DFT results

C2 F2 N2 S1 Se1 Sn2 (Pmn21) | optPBE-vdW | E_form: -0.68 eV per atom
La2 S1 Te2 (Cmc21), selenium substitutional on tellurium (Se(Te)) (10-fold site), site fraction 1/12 | RS-DDH | computed largest gap near EF: 1.931 eV | computed energy separation between the highest filled and lowest empty states: 1.931 eV